Simulation summary

| Formula | Space group | Case | Method | Workfunction [eV] |
|---|---|---|---|---|
| F₅SVZn(010) slab | P1̄, No. 2 | terminated by a half-occupied layer of V over 3 F | r2SCAN | 6.59 |
| BaCrS₂(100) slab | P4/nmm, No. 129 | terminated by BaCrS₂ over BaCrS₂ | r2SCAN | 3.39 |